[rev-vdW-DF2] β-Si3N4(0001) with 6.0 NH2 and 6.0 NH per nm², band of the skeletal bend at Ru bonded to six C and N (mixed with the skeletal bend at C bonded to O and Ru; skeletal bend at CH bonded to two C and Ru; one mode per cell) at the reacting site after the step Ru(chd)(CO)3 → Ru(chd)(CO)2* + CO (chd = 1,3-cyclohexadiene), 1.5 nm² cell (remark: not checked against measurements; the product may have lower forms; less sure, as it couples to atoms that were held): IR band intensity per simulation cell (electric field along the surface normal) = 10 km/mol
[rev-vdW-DF2] α-cristobalite SiO2(101) surface with 4.9 single silanol groups per nm², band of the bend of OH bonded to Hf and Si (one mode per cell) at the reacting site after the step Si-O-H* + HfCl4 → Si-O-HfCl3* + HCl (earlier: SiCl4 binds at O-H and loses Cl as HCl, then H2O replaces the grafted group's Cl with OH, releasing HCl (three times)), A_cell = 1.6 nm² (remark: not checked against measurements; the product may have lower forms): IR band intensity per simulation cell (electric field along the surface normal) = 150 km/mol
[rev-vdW-DF2] a-InGaZnO4 (6.9 OH/nm²), band of the Ga-O stretch of OH bonded to Ga (mixed with the Sn-O stretch of O bonded to Ga, In and Sn; Ga-O stretch of O bonded to Ga, In and Sn; 2 modes per cell) at the reacting site after the step O-SnMe3* + H2O → O-SnMe2(OH)* + CH4 (earlier: SnMe4 binds at O-H and loses Me as CH4), A_cell = 1.2 nm² (remark: not checked against measurements; one small patch, and a learned potential made the glass; the product may have lower forms): IR band intensity per simulation cell (electric field along the surface normal) = 84 km/mol
[PBEsol] (NH2 + H)/AlN(10-10) at full coverage (one NH2 atop each surface Al, one H atop each surface N), band of the symmetric Hf-N stretch of NH2 bonded to Hf (one mode per cell) at the reacting site before the step N-H* + N-Hf(NH2)3* → (N)2Hf(NH2)2* + NH3 (earlier: HfCl4 binds at N-H and loses Cl as HCl, then NH3 replaces the grafted group's Cl with NH2, releasing HCl (three times)), A_cell = 0.9 nm² (remark: not checked against measurements; another conformer than in r2SCAN+rVV10): IR band intensity per simulation cell (electric field along the surface normal) = 53 km/mol
[PBEsol] bare (110)-oriented W, band of the antisymmetric N-C stretch of CH3 bonded to N (mixed with the rock of CH3 bonded to N; the higher in wavenumber of 2 such; one mode per cell) at the reacting site after the step SiMe3(NMe2) → SiMe3* + NMe2*, A_cell = 1.1 nm² (remark: not checked against measurements; the product may have lower forms): IR band intensity per simulation cell (electric field along the surface normal) = 0.0 km/mol
[rev-vdW-DF2] Ge(111) with each topmost Ge atom capped by a single H, band of the rock of CH3 bonded to N (mixed with the antisymmetric N-C stretch of CH3 bonded to N; the 3rd highest in wavenumber of 3 such; 6 modes per cell) at the reacting site after the step Ge-H* + Hf(NMe2)4 → Ge-Hf(NMe2)3* + HNMe2, A_cell = 1.2 nm² (remark: not checked against measurements; the product may have lower forms): IR band intensity per simulation cell (electric field along the surface normal) = 0.4 km/mol
[rev-vdW-DF2] zinc-blende ZnS(110) with 1 ML of H2S (one per surface Zn), one-third dissociated into SH and H, band of the free S-H stretch of hydrogen-bonded SH2 bonded to Zn (mixed with the S-H stretch of SH bonded to Zn; one mode per cell), A_cell = 1.2 nm² (remark: not checked against measurements): IR band intensity per simulation cell (electric field along the surface normal) = 0.0 km/mol
[rev-vdW-DF2] adsorbate-free (001) face of monoclinic-phase WO3, band of the symmetric Mo-O stretch of O bonded to Mo and W (one mode per cell) at the reacting site after the step MoO2Cl2 → MoO2Cl* + Cl*, A_cell = 1.1 nm² (remark: not checked against measurements; the product may have lower forms): IR band intensity per simulation cell (electric field along the surface normal) = 150 km/mol
[rev-vdW-DF2] Si(100)-(2×1), with one H on each dimer atom, band of the Si-H stretch of SiH bonded to three Si (5 modes per cell) at the reacting site before the step Si-H* + Hf(MeCp)2Me(OMe) → Si-Hf(MeCp)2(OMe)* + CH4, 1.2 nm² cell (remark: not checked against measurements): IR band intensity per simulation cell (electric field along the surface normal) = 86 km/mol
[rev-vdW-DF2] bare (111)-oriented Ir, band of the in-plane vibration of H bonded to three Ir (the lower in wavenumber of 2 such; one mode per cell) at the reacting site after the step SiHMe3 → SiMe3* + H*, A_cell = 1.0 nm² (remark: not checked against measurements; the product may have lower forms): IR band intensity per simulation cell (electric field along the surface normal) = 0.0 km/mol
[r2SCAN+rVV10] 4H-SiC(0001) passivated with one OH group per surface silicon, band of the bend of OH bonded to Si (3 modes per cell) at the reacting site before the step O-H* + SiMe3(NMe2) → O-SiMe3* + HNMe2, A_cell = 1.0 nm² (remark: not checked against measurements; an idealized termination): IR band intensity per simulation cell (electric field along the surface normal) = 95 km/mol
[r2SCAN+rVV10] hydroxyl-terminated α-Al2O3(0001) (15.3 μ-OH/nm²), band of the symmetric Si-C stretch of CH3 bonded to Si (one mode per cell) at the reacting site before the step O-H* + O-SiMe2(NMe2)* → (O)2SiMe2* + HNMe2 (earlier: SiMe2(NMe2)2 binds at O-H and loses NMe2 as HNMe2), A_cell = 1.4 nm² (remark: not checked against measurements): IR band intensity per simulation cell (electric field along the surface normal) = 0.1 km/mol
[PBEsol] hydroxylated wurtzite ZnO(0001), with 5.6 bridging OH per nm², band of the bend of OH bonded to three Zn (the lower in wavenumber of 2 such; one mode per cell) at the reacting site before the step O-H* + HfCl4 → O-HfCl3* + HCl, 1.1 nm² cell (remark: not checked against measurements; the slab has an unscreened polarization field; less sure, as it couples to atoms that were held): IR band intensity per simulation cell (electric field along the surface normal) = 0.0 km/mol
[PBEsol] bare (110)-oriented Mo, band of the Mo-F stretch of F bonded to Mo and W (4 modes per cell) at the reacting site before the step WF5* → WF4* + F* (earlier: WF6 dissociates at its bond to F), A_cell = 1.1 nm² (remark: not checked against measurements): IR band intensity per simulation cell (electric field along the surface normal) = 6.2 km/mol
[PBEsol] fluorinated MgO(111), with 13.1 bridging F per nm², band of the antisymmetric Mg-F stretch of F bonded to three Mg (mixed with the Mg-F stretch of F bonded to three Mg; motion of the slab's own bonds; 15 modes per cell), 0.9 nm² cell (remark: not checked against measurements; rough, from few k-points): in-plane IR intensity per cell (x + y) = 5000 km/mol
[rev-vdW-DF2] Si0.5Ge0.5(100) with OH on the Si atom and H on the Ge atom of every dimer, alternating sides along the row, band of the symmetric C-H stretch of CH3 bonded to Si (3 modes per cell) at the reacting site after the step O-H* + SiMe3(NMe2) → O-SiMe3* + HNMe2, A_cell = 1.2 nm² (remark: not checked against measurements; one random arrangement of the alloy; the product may have lower forms): IR band intensity per simulation cell (electric field along the surface normal) = 3.2 km/mol